Compound, Case, Functional, Remark, Vertical CTL from q = -1 to q = 0 with respect to the In0.5Ga0.5As VBM [eV], Energy gained by relaxing the defect in charge state 0 from the geometry of charge state -1 [eV], ΔQ (0/-1) [amu^½ Å]
O vacancy near where Al2O3 meets the cation-terminated (001) face of In0.5Ga0.5As, "0.8 Å into the amorphous Al2O3 from interface 2, the lower cation-terminated (001) face of In0.5Ga0.5As against Al2O3, at a site bonded to 1 Al + 1 Ga + 1 In", DFT-HSE06, one site in one model; one charge is only metastable; includes a wider rearrangement of the stack; this method missed its lab check; includes rebonding, 0.16, 0.83, 10.6